LDA gives La₂O (P4/mmm) an electronic DOS in a window of about ±0.4 eV centered on the Fermi energy of 0.849 states/eV per atom.
r²SCAN+SOC predicts that a neutral Zr vacancy in HfZrNbN3 (P-6m2) (48-atom cell) has an electronic DOS in a window of about ±0.4 eV centered on the Fermi energy of 0.275 states/eV per atom.
HSE06 gives Zr substituting for Nb in HfNb2C3 (P-3m1) (1 in 8) an electronic DOS in a window of about ±0.4 eV centered on the Fermi energy of 0.226 states/eV per atom.
PBEsol predicts that Sn3SiSe6O2 (C222) has an electronic DOS in a window of about ±0.4 eV centered on the Fermi energy of 0.387 states/eV per atom.
vdW-DF3-opt2 predicts that Ti₅NbCN₅ (P3m1) (remark: doubtful: the k-mesh, or the interpolation on it, may be too coarse) has an electronic DOS in a window of about ±0.4 eV centered on the Fermi energy of 0.384 states/eV per atom.
mBEEF predicts that the V_Y× defect in YScAsSe (R3m) (52-atom cell) has an electronic DOS in a window of about ±0.4 eV centered on the Fermi energy of 0.403 states/eV per atom.
BEEF-vdW predicts that the Ba_La defect in LaRhP (I4₁md) (1 in 10) has an electronic DOS in a window of about ±0.4 eV centered on the Fermi energy of 0.593 states/eV per atom.
HSE12 gives the V_Os× defect in ThOs₂ (Fd3̄m) (24-atom cell) an electronic DOS in a window of about ±0.4 eV centered on the Fermi energy of 0.616 states/eV per atom.
TASK predicts that Ti5B2Se (I4/mcm) has an electronic DOS in a window of about ±0.4 eV centered on the Fermi energy of 0.944 states/eV per atom.
HISS gives the Se_P defect in Sc₈P₃S₄O (R3̄m) (1 in 6) an electronic DOS in a window of about ±0.4 eV centered on the Fermi energy of 0.326 states/eV per atom.
PBEsol gives a neutral Ag vacancy in AgF (P63/mmc) (36-atom cell) an electronic DOS in a window of about ±0.4 eV centered on the Fermi energy of 0.640 states/eV per atom.
PBEsol predicts that S substituting for O in Y2BiO2 (I4/mmm) (1 in 10) has an electronic DOS in a window of about ±0.4 eV centered on the Fermi energy of 0.136 states/eV per atom.
PBEsol predicts that the V_Mn× defect in BaMnIrAs₂ (I4̄m2) (25-atom cell) (remark: not the ground state) has an electronic DOS in a window of about ±0.4 eV centered on the Fermi energy of 0.590 states/eV per atom, a spin polarization near the Fermi level of -4.47 %, a net magnetic moment of the simulation cell (spin only) of 8.637 Bohr magnetons and a largest single-site spin moment (m_max) of 2.377 Bohr magnetons.
HSE06 gives the V_Mg× defect (13-fold site) in Mg₆In₂Ga (P6̄2m) (27-atom cell) an electronic DOS in a window of about ±0.4 eV centered on the Fermi energy of 0.287 states/eV per atom.
LDA predicts that O substituting for N (site 2 of 5) in Ga2Al4N5As (Cm) (1 in 10) has an electronic DOS in a window of about ±0.4 eV centered on the Fermi energy of 0.099 states/eV per atom.
rSCAN gives CoPdSi₄ (R3̄m) an electronic DOS in a window of about ±0.4 eV centered on the Fermi energy of 0.189 states/eV per atom.
PBEsol predicts that the V_Si× defect in OsSi (osmium monosilicide) (Pm3̄m) (32-atom cell) has an electronic DOS in a window of about ±0.4 eV centered on the Fermi energy of 0.370 states/eV per atom.
PBEsol predicts that a neutral Au-on-Nb antisite (site 2 of 3) in Nb7Au (P4/mmm) (32-atom cell) has an electronic DOS in a window of about ±0.4 eV centered on the Fermi energy of 0.928 states/eV per atom.
r2SCAN predicts that PdNi₂B (Cmcm) has an electronic DOS in a window of about ±0.4 eV centered on the Fermi energy of 0.684 states/eV per atom, a Voigt–Reuss–Hill shear modulus of 62.61 GPa, a Young's modulus (Voigt–Reuss–Hill average) of 172.0 GPa, a ν_VRH of 0.373, an isotropic aggregate VP of 5.713 km s⁻¹ and a transverse sound velocity vt of the polycrystalline aggregate of 2.568 km s⁻¹.
PBEsol predicts that the V_Al× defect in YAl (Pm3̄m) (32-atom cell) has an electronic DOS in a window of about ±0.4 eV centered on the Fermi energy of 0.492 states/eV per atom.
MS-PBEl predicts that MgScNb₂N₄ (P2/m) has an electronic DOS in a window of about ±0.4 eV centered on the Fermi energy of 0.339 states/eV per atom.
HSE06 gives the Ni_Rh defect in Rh₃Se₈ (R3̄) (1 in 9) an electronic DOS in a window of about ±0.4 eV centered on the Fermi energy of 0.206 states/eV per atom, a spin polarization near the Fermi level of -7.52 %, a net magnetic moment of the simulation cell (spin only) of 1.94 Bohr magnetons and a largest single-site spin moment (m_max) of 1.419 Bohr magnetons.
HSE06 predicts that the V_Au× defect (9-fold site) in Au₂Al (Cmc2₁) (36-atom cell) has an electronic DOS in a window of about ±0.4 eV centered on the Fermi energy of 0.251 states/eV per atom.
PBEsol gives vanadium at the Cr position in Ti₂CrIr (Fm3̄m) (12.5% V) an electronic DOS in a window of about ±0.4 eV centered on the Fermi energy of 0.892 states/eV per atom, a spin polarization near the Fermi level of -31.58 %, a net magnetic moment of the simulation cell (spin only) of 5.936 Bohr magnetons and a largest single-site spin moment (m_max) of 1.546 Bohr magnetons.